Simulation summary

[transition-state theory on optB88-vdW//r²SCAN+rVV10] bare W(110) surface, reaction HfCpCl3 → C5H4Cl3Hf* + H* (by C-H scission; HfCpCl3 = trichloro(cyclopentadienyl)hafnium) at a full inhibitor layer of aniline (bound by aniline → C6H6N* + ½ H2; 2.7 per nm²), 1.48 nm² cell, gas at 10 Pa (remark: not checked against measurements; assumes that the H is carried off; with estimated vibrations): log10 of the net rate per site in s⁻¹, ignoring competing reactions (150 °C) = -9.8, log10 of the net rate per site in s⁻¹, ignoring competing reactions (250 °C) = -8.3, log10 of the net rate per site in s⁻¹, ignoring competing reactions (350 °C) = -7.2
[transition-state theory on optB88-vdW//r²SCAN+rVV10] a-HfO2 with 6.7 F/nm², reaction F* + Hf(MeCp)2Me(OMe) → Me* + Hf(MeCp)2F(OMe) (Hf(MeCp)2Me(OMe) = methoxo(methyl)bis(methylcyclopentadienyl)hafnium), 1.19 nm² cell, gas at 10 Pa (remark: r2SCAN+rVV10 missed its lab check on sticking probabilities; a lower path may exist; one patch of a glass that a learned potential made; the slab has a lower form; with estimated vibrations): log10 of the net rate per site in s⁻¹, ignoring competing reactions (150 °C) = -5.1, log10 of the net rate per site in s⁻¹, ignoring competing reactions (250 °C) = -1.2, log10 of the net rate per site in s⁻¹, ignoring competing reactions (350 °C) = 0.1, log10 of the net rate per site in s⁻¹, ignoring competing reactions (450 °C) = -0.2
[transition-state theory on rev-vdW-DF2//r²SCAN+rVV10] H/O/TiN(111) with a full O layer on the next-layer N sites and an H:O ratio of 1:3, H sitting on O, reaction C5H13O2Si* + H2O → C5H14O3Si + H* at a full inhibitor layer of trimethoxy(propyl)silane (bound by Si(nPr)(OMe)3 + H* → SiC5H13O2* + CH4O; 1.8 per nm²), 1.62 nm² cell, gas at 10 Pa (remark: r2SCAN+rVV10 missed its lab check on layers' densities and losses; other bonds change too; with estimated vibrations): log10 of the net rate per site in s⁻¹, ignoring competing reactions (150 °C) = -22.0, log10 of the net rate per site in s⁻¹, ignoring competing reactions (250 °C) = -17.7, log10 of the net rate per site in s⁻¹, ignoring competing reactions (350 °C) = -14.7, log10 of the net rate per site in s⁻¹, ignoring competing reactions (450 °C) = -12.5
[transition-state theory on optB88-vdW//r²SCAN+rVV10] bare Cu(111) surface, reaction [C6H6N]* + SiH2(NEt2)2 → NEt2* + [C6H6N]SiH2(NEt2) (SiH2(NEt2)2 = bis(diethylamino)silane) at a full inhibitor layer of aniline (bound by aniline → C6H6N* + ½ H2; 5.4 per nm²), 1.48 nm² cell, gas at 10 Pa (remark: not checked against measurements; a higher saddle may lie on the way; a surface atom is drawn up, over an unknown barrier; an unconfirmed saddle; the separated products may be too high; the top may be a constrained point on the way into the layer; with estimated vibrations): log10 of the net rate per site in s⁻¹, ignoring competing reactions (150 °C) = -25.2, log10 of the net rate per site in s⁻¹, ignoring competing reactions (250 °C) = -20.1, log10 of the net rate per site in s⁻¹, ignoring competing reactions (350 °C) = -16.7